According to r²SCAN+rVV10, wurtzite-type GaN with yttrium substituted on 4.17% of the cation sites (zero external stress, random alloy modelled by one Ga₄₆Y₂N₄₈ SQS, no domain walls) (remark: not checked against measurements) has a stiffness tensor element c11 of 342 GPa, a stiffness tensor element c12 of 135 GPa, a stiffness tensor element c13 of 105 GPa, a stiffness tensor element c33 of 368 GPa and a stiffness tensor element c44 of 90 GPa. At the PBEsol level, wurtzite GaN with Mg on 16.7% of the cation sites and Zr on 16.7% of the cation sites ((0001) film at 0% biaxial strain, one quasi-random Ga32Mg8Zr8N48 cell, single domain) (remark: not checked against measurements) shows a stiffness tensor element c11 of 266 GPa, a stiffness tensor element c12 of 126 GPa, a stiffness tensor element c13 of 107 GPa, a stiffness tensor element c33 of 230 GPa and a stiffness tensor element c44 of 72 GPa. At the LDA level, polar orthorhombic (Pca21) ZrO2 with Al on 6.25% of the cation sites and compensating vacancies on 1.56% of the O sites (stress-free, one quasi-random Zr30Al2O63 cell, single domain, axis 1 the long one and 3 along the polarization as counted from fluorite) (remark: not checked against measurements) shows a stiffness tensor element c11 of 342 GPa, a stiffness tensor element c22 of 386 GPa, a stiffness tensor element c33 of 389 GPa, a stiffness tensor element c23 of 133 GPa, a stiffness tensor element c13 of 112 GPa and a stiffness tensor element c12 of 140 GPa. According to r²SCAN+rVV10, wurtzite-type AlN with zinc substituted on 8.33% and titanium on 8.33% of the cation sites ((0001) monodomain film, in-plane biaxial strain -1%, a single quasi-random Al₄₀Zn₄Ti₄N₄₈ configuration) (remark: not checked against measurements) has a stiffness tensor element c11 of 389 GPa, a stiffness tensor element c12 of 158 GPa, a stiffness tensor element c13 of 119 GPa, a stiffness tensor element c33 of 359 GPa and a stiffness tensor element c44 of 105 GPa. At the HSE06 level, dysprosium-doped ZrO₂ in the polar Pca2_1 phase, Dy on 18.8% of cation sites with compensating V_O on 4.69% of O sites (zero external stress, one Zr₂₆Dy₆O₆₁ SQS supercell, one domain, index 1 for the long axis and 3 for the polar axis, pointing along P relative to fluorite) (remark: not checked against measurements; the polar phase is strongly distorted; a more distorted form of the stress-free polar phase is lower) shows a stiffness tensor element c11 of 297 GPa, a stiffness tensor element c22 of 375 GPa, a stiffness tensor element c33 of 377 GPa, a stiffness tensor element c23 of 127 GPa, a stiffness tensor element c13 of 91 GPa and a stiffness tensor element c12 of 117 GPa. At the HSE06 level, wurtzite Al0.75Sc0.25N with Zn on 18.8% of the cation sites and compensating vacancies on 6.25% of the N sites (stress-free, one quasi-random Al27Sc12Zn9N45 cell, single domain) (remark: not checked against measurements) shows a stiffness tensor element c11 of 260 GPa, a stiffness tensor element c12 of 125 GPa, a stiffness tensor element c13 of 109 GPa, a stiffness tensor element c33 of 188 GPa and a stiffness tensor element c44 of 82 GPa. According to LDA, wurtzite-type GaN with boron substituted on 8.33% of the cation sites ((0001) monodomain film, in-plane biaxial strain 0%, a single quasi-random Ga₄₄B₄N₄₈ configuration) (remark: not checked against measurements) has a stiffness tensor element c11 of 388 GPa, a stiffness tensor element c12 of 142 GPa, a stiffness tensor element c13 of 105 GPa, a stiffness tensor element c33 of 426 GPa and a stiffness tensor element c44 of 104 GPa. According to HSE06, polar orthorhombic (Pca21) Hf0.5Zr0.5O2 with Yb on 6.25% of the cation sites and compensating vacancies on 1.56% of the O sites (stress-free, one quasi-random Hf15Zr15Yb2O63 cell, single domain, axis 1 the long one and 3 along the polarization as counted from fluorite) (remark: not checked against measurements) has a stiffness tensor element c11 of 353 GPa, a stiffness tensor element c22 of 398 GPa, a stiffness tensor element c33 of 397 GPa, a stiffness tensor element c23 of 130 GPa, a stiffness tensor element c13 of 106 GPa and a stiffness tensor element c12 of 139 GPa. According to LDA, wurtzite GaN with B on 4.17% of the cation sites ((0001) film at 0% biaxial strain, one quasi-random Ga46B2N48 cell, single domain) (remark: not checked against measurements) has a stiffness tensor element c11 of 376 GPa, a stiffness tensor element c12 of 140 GPa, a stiffness tensor element c13 of 102 GPa, a stiffness tensor element c33 of 420 GPa and a stiffness tensor element c44 of 100 GPa. At the LDA level, gallium-doped Hf₀.₅Zr₀.₅O₂ in the polar Pca2_1 phase, Ga on 6.25% of cation sites with compensating V_O on 1.56% of O sites ((001) film with εxx = εyy = -1% in the film plane, one quasirandom Hf₁₅Zr₁₅Ga₂O₆₃ supercell, monodomain, index 1 for the long axis, index 3 for the polarization direction relative to fluorite) (remark: not checked against measurements) shows a stiffness tensor element c11 of 398 GPa, a stiffness tensor element c22 of 410 GPa, a stiffness tensor element c33 of 418 GPa, a stiffness tensor element c23 of 150 GPa, a stiffness tensor element c13 of 132 GPa and a stiffness tensor element c12 of 180 GPa. At the LDA level, polar orthorhombic (Pca21) Hf0.5Zr0.5O2 with Ca on 3.12% of the cation sites and compensating vacancies on 1.56% of the O sites ((001) film at +1% biaxial strain, one quasi-random Zr16Hf15CaO63 cell, single domain, axis 1 the long one and 3 along the polarization as counted from fluorite) (remark: not checked against measurements) shows a stiffness tensor element c11 of 363 GPa, a stiffness tensor element c22 of 383 GPa, a stiffness tensor element c33 of 366 GPa, a stiffness tensor element c23 of 126 GPa, a stiffness tensor element c13 of 120 GPa and a stiffness tensor element c12 of 140 GPa. At the PBEsol level, wurtzite GaN with Sc on 16.7% of the cation sites, with the dopants filling whole columns along c (stress-free, Ga40Sc8N48 cell, single domain) (remark: not checked against measurements) shows a stiffness tensor element c11 of 302 GPa, a stiffness tensor element c12 of 136 GPa, a stiffness tensor element c13 of 108 GPa, a stiffness tensor element c33 of 303 GPa and a stiffness tensor element c44 of 81 GPa.